First-principles data

crystal; symmetry; functional; remark; electron mass in the heaviest direction [mₑ]; hole mass in the heaviest direction [mₑ]
Lu2ZrO2I4; #156; r2SCAN; or more; 50; 50